Calculated properties

1. Eu3O4Br (Cmcm): r2SCAN+rVV10 density 6.87 g/cm³, energy above competing phases 12 meV/atom, cohesive energy 5.53 eV/atom; vs experiment: Eu3O4Br (phase not stated): density = 6.799 g/cm³ (orthorhombic)
2. cubic elpasolite Rb2NaHoF6: r2SCAN+rVV10 (remark: 4f levels left out) calculated band gap 7.6 eV